La3PS2 (Immm) by r2SCAN → bulk modulus 81 GPa
C2Hf3MgN2 (R-3m) by r2SCAN → bulk modulus 215 GPa
Cu2Ti2SnO8 (C2/m) by r2SCAN+U → bulk modulus 113 GPa
Ni2Cr2Ge2O9 (P-3c1) by r2SCAN+U → bulk modulus 227 GPa
Al4As4SZn (R3m) by r2SCAN → bulk modulus 75 GPa
RaAu2SnS4 (I222) by r2SCAN → bulk modulus 30 GPa
O8Pb6Zr (P21/c) by r2SCAN → bulk modulus 25 GPa
Al4Ho3Sc2 (P63/mcm) by r2SCAN → bulk modulus 66 GPa
B4Ta3 (Immm) by r2SCAN → bulk modulus 309 GPa
Br3HgIn2Se2 (P-1) by r2SCAN+rVV10 → bulk modulus 14 GPa
NW9 (Amm2) by r2SCAN → bulk modulus 329 GPa
NbVO5 (P21/c) by r2SCAN+U → bulk modulus 36 GPa